With r2SCAN+rVV10, we obtain for Sc2Cu2Sr3O5S2 (I4/mmm) a DFT (r2SCAN+rVV10) work of adhesion to the silver (001) surface of 1.62 J m-2, an excess energy per unit area of the interface with silver (001) at the r²SCAN+rVV10 level of 0.62 J m-2 and a wetting ratio Wad/2γ with Ag(001) (r²SCAN+rVV10) of 0.63.
Calculations on Sr2AlSbO6 (Fm-3m) with r2SCAN+rVV10 yield a DFT (r2SCAN+rVV10) work of adhesion to the silver (001) surface of 1.20 J m-2 and a wetting ratio Wad/2γ with Ag(001) (r²SCAN+rVV10) of 0.47.
Calculations on Ba2InNbO6 (Fm-3m) with r2SCAN+rVV10 yield a DFT (r2SCAN+rVV10) work of adhesion to the silver (001) surface of 1.19 J m-2 and a wetting ratio Wad/2γ with Ag(001) (r²SCAN+rVV10) of 0.47.
Calculations on Ta2SrSb2O9 (Fmm2) with r2SCAN+rVV10 yield a DFT (r2SCAN+rVV10) work of adhesion to the silver (001) surface of 0.67 J m-2, an excess energy per unit area of the interface with silver (001) at the r²SCAN+rVV10 level of 1.83 J m-2 and a wetting ratio Wad/2γ with Ag(001) (r²SCAN+rVV10) of 0.26.